DFT results

According to DFT (PBEsol), F on O's site in β-Ga2O3 (C2/m) (threefold (two octahedral Ga neighbors) O site, charge +1) has a d_NN(F–Ga) of 1.94 angstrom, a F–Ga stretching force constant for the nearest Ga atom of 4.9 eV/Å², a 2nd to 3rd shortest F–Ga interatomic distance of 2.18 angstrom and a radial force constant k_r between F and each of the 2nd to 3rd closest neighbouring Ga atoms of -0.3 eV/Å².
According to DFT (PBEsol), F_P in zinc-blende GaP (F-43m, cubic) (q = +2, F displaced from the lattice site after relaxation) has a F–Ga distance for the 2 nearest Ga atoms among the neighbors of F and of its initial site of 2.06 angstrom, a F–Ga stretching force constant for the 2 nearest Ga atoms among the neighbors of F and of its initial site of 1.8 eV/Å², an interatomic distance between F and the 3rd through 4th nearest of the gallium atoms neighboring it or its unrelaxed position of 3.25 angstrom and a longitudinal spring constant between fluorine and its 3rd through 4th nearest gallium atoms among the neighbors of its relaxed and initial positions of -0.5 eV/Å².
At the r2SCAN meta-GGA level, F_N in hexagonal GaN (in the q = +2 charge state) shows a F–Ga distance to the 3 nearest Ga neighbors of 2.20 angstrom, a F–Ga stretching force constant for the 3 nearest Ga neighbors of -0.5 eV/Å², a F–Ga distance (4th nearest Ga atom) of 2.29 angstrom and a F–Ga stretching force constant for the 4th nearest Ga atom of -0.9 eV/Å².
At the r2SCAN meta-GGA level, F_i in rhombohedral ZnInGaO4 (R3m, rhombohedral) (ordered host, defect in charge state -1) shows a F–Ga distance to the 3 nearest Ga neighbors of 1.95 angstrom, a F–Ga stretching force constant for the 3 nearest Ga neighbors of 6.1 eV/Å², a F–O distance to the 3 nearest O neighbors of 2.24 angstrom, a F–O stretching force constant for the 3 nearest O neighbors of 8.3 eV/Å², a fluorine–oxygen separation for the 4th to 6th closest neighbouring oxygen atoms of 2.44 angstrom and a bond-stretching force constant k between F and its 4th through 6th closest O atoms of 4.0 eV/Å².